Computed values

Task: estimate the GGA-PBEsol result for Co3Ag (Pmmm) (biaxial ε∥ = +3%, (001) plane).
Answer: longest Ag bond length in the first coordination shell 2.676 Å and strain along the (001) plane normal -2.795 %

Task: estimate the GGA-PBEsol result for K4AgAuSbAs (Cm) (-0.75% biaxial strain in the (001) plane).
Answer: longest Ag bond length in the first coordination shell 2.662 Å and strain along the (001) plane normal 0.700 %

Q: What does GGA-PBEsol give for K4Ag2AsBi (Amm2) (biaxial ε∥ = +1.5%, (001) plane)?
A: The longest Ag bond length in the first coordination shell is 3.280 Å and the strain along the (001) plane normal is -1.149 %.

Task: estimate the GGA-PBEsol result for Cu3Ag3Sn2 (Pmm2) (biaxial ε∥ = +2%, (001) plane).
Answer: longest Ag bond length in the first coordination shell 3.045 Å and strain along the (001) plane normal -2.431 %

Q: What does r²SCAN give for AgCuAl2 (Pmm2) (+3% [001] uniaxial strain)?
A: The longest Ag bond length in the first coordination shell is 2.928 Å and the mean strain normal to the load axis is -0.910 %.

Task: estimate the GGA-PBE result for metallic silver (Ag) (C2/m) (biaxial ε∥ = +2.4%, (001) plane).
Answer: longest Ag bond length in the first coordination shell 2.998 Å and strain along the (001) plane normal -3.657 %

Q: What does GGA-PBEsol give for Ni2AuAg (Pmm2)?
A: The longest Ag bond length in the first coordination shell is 2.721 Å.

Task: estimate the r²SCAN result for dyscrasite (Ag3Sb) (Pmm2).
Answer: longest Ag bond length in the first coordination shell 3.284 Å

Task: estimate the GGA-PBEsol result for Ag4TeO5 (P-1) (biaxial ε∥ = +2%, (010) plane).
Answer: longest Ag bond length in the first coordination shell 2.511 Å and strain along the (010) plane normal -2.176 %

Task: estimate the GGA-PBEsol result for AgCuAs2S2 (Pmn2_1) (-0.5% [100] uniaxial strain).
Answer: longest Ag bond length in the first coordination shell 2.523 Å and mean strain normal to the load axis 0.157 %

Q: What does r²SCAN give for Ag3CuAl8 (C222) (biaxial ε∥ = +0.8%, (001) plane)?
A: The longest Ag bond length in the first coordination shell is 2.809 Å and the strain along the (001) plane normal is -0.807 %.

Q: What does GGA-PBE give for CoAgCu3 (Imm2)?
A: The longest Ag bond length in the first coordination shell is 2.736 Å.